DFT results

According to r2SCAN+rVV10, tetragonal ordered BaTe0.8Se0.2 (#87) has a volumetric mass density of 5.08 g/cm³, a decomposition energy (negative if stable) of 12 meV atom⁻¹ and a cohesive energy per atom of 4.54 eV per atom.
At the r²SCAN level, trigonal YbBe2As2 (#164) shows a volume per atom of 17 Å³ per atom.
According to r2SCAN+U+rVV10, tetragonal Na11Mn2I4Cl11 (#119) has an energy gain of the FM state over the most stable alternative spin configuration of -52 meV per magnetic atom.
At the HSE level, rhombohedral CsBaF3 (#161) shows a volume per atom of 25 Å³ per atom.